Formula & Symmetry & Case & Method & Remark & Result \\
\hline
Na2P2Th & P-3m1 & (10-11) slab, 10.1 Å film & r2SCAN-L & doubtful: it includes the strain energy of another functional's geometry & γ_surf 0.55 J/m^2 \\
Ba3Pb5 & Cmcm & - & PET-OMat-S (machine-learned potential) & - & formation energy -0.52 eV per atom \\